Simulation summary

tetragonal CaHfCu2 in P4/mmm by HSE (remark: without LO-TO splitting) → highest phonon wavenumber at q = 0 (without LO–TO splitting) 195 cm⁻¹